Computed values

Crystal, Symmetry, Case, Theory, Work function [eV]
CuThPO, "P4/nmm, No. 129", "(100)-oriented surface, thickness t = 5.8 Å", r²SCAN, 3.4
Mo3Ta, "Fm-3m, No. 225", "(110)-oriented surface, thickness t = 6.7 Å", r²SCAN, 4.7